Simulation summary

- a-In-Zn-O (cation ratio In:Zn = 5:1), In atom (neighbours O at 2.06, 2.10, 2.14, 2.17 and 2.50 Å; nearest metal In at 3.15 Å; 2.62 Å from the defect) at interstitial H (charge +1; as a hydroxyl; nearest metals Zn at 2.4 Å, In at 2.6 Å, In at 2.7 Å, In at 3.0 Å and In at 3.1 Å): DFT (r2SCAN) (remark: such values missed their lab check, which had only other elements; a learned potential made the glass; the sign means little, as η is near 1) C_Q (e²qQ/h) of ¹¹⁵In 267 MHz, EFG asymmetry parameter η 0.97
- a-In-Zn-O (cation ratio In:Zn = 2:1), In atom (with a share of the trapped electrons; neighbours O at 2.09, 2.23, 2.28 and 2.32 Å; nearest metal Zn at 3.12 Å; 2.8 Å from the defect) at interstitial H (charge -1; as a hydroxyl; nearest metals In at 2.4 Å, In at 2.6 Å, Zn at 2.7 Å, Zn at 2.7 Å and In at 2.8 Å): HSE06 on r2SCAN geometries (remark: such values missed their lab check, which had only other elements; a learned potential made the glass; it may ionize in a larger cell; metals trap two of the electrons, and in HSE06 such forms are almost never as stable as charge +1) C_Q (e²qQ/h) of ¹¹⁵In -178 MHz, EFG asymmetry parameter η 0.85